{"compound": "reactant complex for gas-phase abstraction from Zn(C2H5)2 by atomic hydrogen to give Zn(C2H4)(C2H5) and H2", "system": "in the doublet electronic state", "method": "ωB97M-V//ωB97X-D3(BJ)", "remark": "not checked against measurements", "ΔH(298 K) relative to separated reactants [kJ/mol]": -70.2}
{"compound": "product complex for the gas-phase ligand-exchange reaction MoO2Cl2 + Si2H6 → MoH(O)2Cl + SiH3SiH2Cl", "system": "multiplicity = 1", "method": "r²SCAN-D4//ωB97X-D3(BJ)", "remark": "not checked against measurements", "ΔH(298 K) relative to separated reactants [kJ/mol]": 38.5}
{"compound": "product complex of the gas-phase reaction HfCpCl3 + Si(CH3)(OSiH3)3 → Hf(CH3)Cl3 + Si(OSiH3)3(cyclo[CHCHCHCHCH])", "system": "singlet; second reactant: a molecular model of a methyl; surface modeled: a low-k organosilicate", "method": "ωB97M-V//ωB97X-D3(BJ)", "remark": "not checked against measurements", "ΔH(298 K) relative to separated reactants [kJ/mol]": 125.7}
{"compound": "pre-reaction complex of the gas-phase silylation AlCl3 + Si2H6 → Al(SiH3)Cl2 + SiH3Cl", "system": "multiplicity = 1", "method": "ωB97M-V//ωB97X-D3(BJ)", "remark": "not checked against measurements", "ΔH(298 K) relative to separated reactants [kJ/mol]": -31.3}
{"compound": "pre-reaction complex of the gas-phase silylation AlH(CH3)2 + Si2Cl6 → Al(SiCl3)(CH3)2 + SiHCl3", "system": "multiplicity = 1", "method": "PW6B95-D3(BJ)//ωB97X-D3(BJ)", "remark": "not checked against measurements", "ΔH(298 K) relative to separated reactants [kJ/mol]": -35.5}
{"compound": "product complex of the gas-phase reaction Si(CH3)3(NHSi(CH3)3) + HOSiH2OSiH2OH → Si(CH3)3(OSiH2OSiH2OH) + Si(CH3)3(NH2)", "system": "singlet; path: proton relay through the neighboring OH; second reactant: a molecular model of a pair of neighbouring silanols; surface modeled: silica", "method": "r²SCAN-D4//ωB97X-D3(BJ)", "remark": "not checked against measurements", "ΔH(298 K) relative to separated reactants [kJ/mol]": -108.1}
{"compound": "intermediate of the gas-phase ligand exchange InCp + AlH3 → InH + AlH2Cp", "system": "S = 0, new bonds formed and old bonds not yet broken", "method": "ωB97M-V//ωB97X-D3(BJ)", "remark": "not checked against measurements", "ΔH(298 K) relative to separated reactants [kJ/mol]": -45.7}
{"compound": "reactant complex of the gas-phase oxidative addition Ru(tmm)(CO)2 + CH3OH → RuH(CH3O)(tmm)(CO)2", "system": "singlet; tmm: trimethylenemethane", "method": "r²SCAN-D4//ωB97X-D3(BJ)", "remark": "not checked against measurements", "ΔH(298 K) relative to separated reactants [kJ/mol]": -78.9}
{"compound": "initial complex formed between WCl5 and SiH2 in the gas phase en route to the insertion product W(SiH2Cl)Cl4", "system": "in the doublet electronic state", "method": "r²SCAN-D4//ωB97X-D3(BJ)", "remark": "not checked against measurements; strong spin-orbit coupling is left out", "ΔH(298 K) relative to separated reactants [kJ/mol]": -130.3}
{"compound": "post-reactive complex for CH3CH2OH + Si(O)(OSiH3)3 → CH3CHOH + Si(OH)(OSiH3)3 (gas phase)", "system": "doublet; second reactant: a molecular model of a non-bridging oxygen, which is an Si-O radical; surface modeled: silica", "method": "PBE0-D3(BJ)//ωB97X-D3(BJ)", "remark": "not checked against measurements", "ΔH(298 K) relative to separated reactants [kJ/mol]": -151.9}
{"compound": "the product complex of the gas-phase silylation Mo(CH2CHCH2)Cp(CO)2 + SiH4 → Mo(CH2CHCH2)(SiH3)(CO)2 + CpH", "system": "singlet", "method": "PW6B95-D3(BJ)//ωB97X-D3(BJ)", "remark": "not checked against measurements", "ΔH(298 K) relative to separated reactants [kJ/mol]": 90.2}
{"compound": "the reactant complex of the gas-phase abstraction In(CH3)3 + OH → In(CH2)(CH3)2 + H2O", "system": "doublet", "method": "PBE0-D3(BJ)//ωB97X-D3(BJ)", "remark": "not checked against measurements", "ΔH(298 K) relative to separated reactants [kJ/mol]": -140.1}
{"compound": "product complex of the gas-phase reaction Si(CH3)2(N(CH3)2)2 + HOSiH2OSiH2OH → Si(CH3)2(N(CH3)2)(OSiH2OSiH2OH) + HN(CH3)2", "system": "singlet; second reactant: a molecular model of a pair of neighbouring silanols; surface modeled: silica", "method": "r²SCAN-D4//ωB97X-D3(BJ)", "remark": "not checked against measurements", "ΔH(298 K) relative to separated reactants [kJ/mol]": -137.4}
{"compound": "intermediate in the gas-phase formation of NbHF4 and AlH2F from NbF5 and AlH3 via ligand exchange", "system": "S = 0, new bonds formed and old bonds not yet broken", "method": "ωB97M-V//ωB97X-D3(BJ)", "remark": "not checked against measurements", "ΔH(298 K) relative to separated reactants [kJ/mol]": -122.2}
{"compound": "reactant complex of the gas-phase reaction HfCpCl3 + Si(OH)(NH2)3 → Hf(OSi(NH2)3)CpCl2 + HCl", "system": "singlet; second reactant: a molecular model of a silanol on nitride; surface modeled: silicon nitride", "method": "r²SCAN-D4//ωB97X-D3(BJ)", "remark": "not checked against measurements", "ΔH(298 K) relative to separated reactants [kJ/mol]": -94.5}
{"compound": "reactant complex of the gas-phase protolysis Pt(CH3)2(cod) + HCOOH → Pt(HCOO)(CH3)(cod) + CH4", "system": "singlet; cod: 1,5-cyclooctadiene", "method": "PW6B95-D3(BJ)//ωB97X-D3(BJ)", "remark": "not checked against measurements; a run didn't converge", "ΔH(298 K) relative to separated reactants [kJ/mol]": -33.6}